crystal  case  theory  remark  result
rock-salt MgO with 4 B for Mg and 2 Mg vacancies in 16 formula units  lowest arrangement found, stress-free, space group Cm  PBEsol  not checked against measurements; the rock-salt cell is partly reconstructed  lowest zone-center optical phonon (30-atom cell, no LO-TO splitting) 149 cm-1; highest zone-center optical phonon (30-atom cell, no LO-TO splitting) 1358 cm-1
Ca-site-substituted CaTiO3 in the perovskite structure (1 Zn per 8 f.u.)  stress-free, space group Pm  PBEsol  not checked against measurements  lowest zone-center optical phonon (40-atom cell, no LO-TO splitting) 91 cm-1; highest zone-center optical phonon (40-atom cell, no LO-TO splitting) 802 cm-1
(Mg, Sb) co-doped anatase TiO2 (2 Mg_Ti + 4 Sb_Ti in 12 f.u.)  energetically most favorable arrangement found, stress-free cell (P-1)  PBEsol  not checked against measurements  lowest zone-center optical phonon (36-atom cell, no LO-TO splitting) 97 cm-1; highest zone-center optical phonon (36-atom cell, no LO-TO splitting) 822 cm-1
GdScO3 (perovskite)  (110) film, -2% biaxial epitaxial strain, Pnma  PBEsol  not checked against measurements  lowest zone-center optical phonon (20-atom cell, no LO-TO splitting) 80 cm-1; highest zone-center optical phonon (20-atom cell, no LO-TO splitting) 666 cm-1
8-formula-unit BaZrO3 perovskite supercell with 1 Na substituted for Ba and 1 F for O  putative ground state (lowest found), stress-free, Amm2  PBEsol  not checked against measurements; its symmetry isn't settled  lowest zone-center optical phonon (40-atom cell, no LO-TO splitting) 18 cm-1; highest zone-center optical phonon (40-atom cell, no LO-TO splitting) 796 cm-1
anatase TiO2 supercell of 16 formula units with 1 In and 1 V substituting for Ti  most stable of the configurations tested, unstressed, P1 space group  PBEsol  not checked against measurements  lowest zone-center optical phonon (48-atom cell, no LO-TO splitting) 34 cm-1; highest zone-center optical phonon (48-atom cell, no LO-TO splitting) 926 cm-1
8-formula-unit CaTiO3 perovskite supercell with 6 Nd substituted for Ca and 6 Al for Ti  one SQS, stress-free, space group Pm  PBEsol  not checked against measurements  lowest zone-center optical phonon (40-atom cell, no LO-TO splitting) 68 cm-1; highest zone-center optical phonon (40-atom cell, no LO-TO splitting) 793 cm-1
perovskite BaZrO3 with 2 Y for Zr and 1 O vacancy in 8 formula units  lowest arrangement found, stress-free, space group Pmm2  PBEsol  not checked against measurements  lowest zone-center optical phonon (39-atom cell, no LO-TO splitting) 38 cm-1; highest zone-center optical phonon (39-atom cell, no LO-TO splitting) 766 cm-1
Ruddlesden-Popper phase Sr5Ti4O13 with 1 Ca substituted for Sr in a cell of 2 formula units  cell and ions fully relaxed at 0 GPa, P1  PBEsol  not checked against measurements  lowest zone-center optical phonon (44-atom cell, no LO-TO splitting) 34 cm-1; highest zone-center optical phonon (44-atom cell, no LO-TO splitting) 816 cm-1